DFT results

Compound; System; Method; Remark; Core-level Cu 2p3/2 binding-energy shift (relative to Cu bonded to 2 O and 2 C in gaseous Cu(hfac)(vtms), after adding the adsorbate-free surface's work function) [eV]; Initial-state part of the Cu 2p3/2 shift (relative to Cu bonded to 2 O and 2 C in gaseous Cu(hfac)(vtms), after adding the adsorbate-free surface's work function) [eV]; Final-state (screening) part of the Cu 2p3/2 shift (relative to Cu bonded to 2 O and 2 C in gaseous Cu(hfac)(vtms), after adding the adsorbate-free surface's work function) [eV]
clean W(110); "Cu atom (in C5H7CuO2; bonded to 2 O, and to 2 W of the surface) of the adsorbed product of the step Cu(acac)2 → Cu(acac)* + acac*, coverage 0.88 per nm²"; r²SCAN ΔSCF on r²SCAN+rVV10 geometries; "not checked against measurements; the product may have lower forms; less sure for a transition metal in a compound"; -2.30; 0.47; -2.77